Computed values

Compound & Space group & Case & Method & Remark & Result \\
\hline
Cu2NiGe & Pmmn & (201) surface & RPBE & relaxed again to a volume 9% larger than its try's & adsorption energy of H by RPBE -0.32 eV \\
monoclinic Pt$_{10}$Au$_3$Zn$_3$ (001) & C2/m, no. 12 & - & RPBE & - & adsorption energy of H by RPBE -0.16 eV; adsorption energy of S by RPBE -0.22 eV; adsorption energy of H less that of S by RPBE 0.06 eV \\
rhombohedral UN (01$\bar{1}$2) & R$\bar{3}$m, no. 166 & - & RPBE & - & adsorption energy of H by RPBE 0.12 eV \\
tetragonal MnAl (001) & P4/nmm, no. 129 & slab: large & RPBE & relaxed again into space group Pmmn & adsorption energy of H by RPBE -0.10 eV; adsorption energy of N by RPBE -0.21 eV; adsorption energy of H less that of N by RPBE 0.11 eV \\
orthorhombic PdPtInPb (010) & Cmcm, no. 63 & slab: large & RPBE & - & adsorption energy of H by RPBE -0.04 eV; adsorption energy of S by RPBE -0.54 eV; adsorption energy of H less that of S by RPBE 0.50 eV \\
tetragonal Hf$_4$Ti$_{10}$N$_{15}$ (001) & P4/n, no. 85 & slab: large & RPBE & - & adsorption energy of H by RPBE 0.09 eV \\
rhombohedral Ag$_6$Al$_{10}$B (01$\bar{1}$2) & R3m, no. 160 & slab: large & RPBE & - & adsorption energy of H by RPBE -0.02 eV; adsorption energy of N by RPBE -1.16 eV; adsorption energy of H less that of N by RPBE 1.14 eV \\
trigonal RhTi$_3$V$_4$S$_{14}$ (0001) & P3, no. 143 & - & RPBE & - & adsorption energy of H by RPBE -0.13 eV \\